DFT results

InGaAlN3 in Cm, No. 8 / r2SCAN+rVV10 / average electron effective mass 0.17 m_0
Sn3PbS2Se2, two-dimensional structure, +4.5% biaxial strain in its plane / HSE06 / calculated electronic band gap 1.96 eV
Fe7Co in Immm / MEAM (force field) / K0 185 GPa
low cristobalite (SiO2), +2.4% uniaxial strain along [100], other dimensions held / BKS (force field) / E_strained − E_unstrained 1.530 meV atom⁻¹ / uniaxial tensile stress (negative in compression) 1.522 GPa
CdZnSnO4 in Pmc21, No. 26, at 16 GPa / HSE06 / calculated minimum direct band gap 2.641 eV
PbSnS2 in R3m, No. 160 / PBE / average electron effective mass 0.40 m_0
CsNaPb2Br6 in P4/mmm, No. 123 / PBEsol / lattice parameter a 5.856 Å / unit-cell edge length c 11.72 Å / calculated density 4.337 g/cm3 / average nearest-neighbor distance 3.156 Å / d_min(Cs–first shell) 4.141 Å / longest Cs bond length in the first coordination shell 4.257 Å
LaBiFe2O6 in R3, No. 146 / MACE-MPA-0 (machine-learned potential) / volume per atom 12.8 A^3/atom
L12 Fe3Ni / PBE / mean density of states in a window of roughly ±0.2 eV centred on EF 1.357 states/eV per atom / electron spin polarization in an energy window around EF 15.26 % / max. atomic spin moment ms 1.878 Bohr magnetons
ZnCdO2 in Cm, No. 8, +2% biaxial strain in the (010) plane / PBE / volume per atom 14.7 A^3/atom
Ag2CoSn in Pm, No. 6 / MACE-MPA-0 (machine-learned potential) / volume per atom 17.4 A^3/atom
Fe3Co3PtNi5 in Pm, No. 6, +2.4% uniaxial strain along [001] / EAM (force field) / E_strained − E_unstrained 2.168 meV atom⁻¹ / uniaxial tensile stress (negative in compression) 2.544 GPa
BaSrTi2O6 in P4mm, No. 99, +1.6% uniaxial strain along [110] / PBEsol (remark: doubtful) / longest Sr bond length in the first coordination shell 2.827 Å
Ba2LaSbO6 in C2/m, at 3 GPa / PW91 / calculated minimum direct band gap 3.394 eV
BaSr2Nb3O9 in P4/mmm, No. 123 / MACE-MPA-0 (machine-learned potential) / softest optical mode frequency at q = 0 (negative if unstable) 46.04 cm-1
Zn8S5Se3 in P3m1 / r2SCAN / softest optical mode frequency at q = 0 (negative if unstable) 29.23 cm-1 / average high-frequency dielectric constant 5.780 / long-wavelength index of refraction (isotropic average) 2.404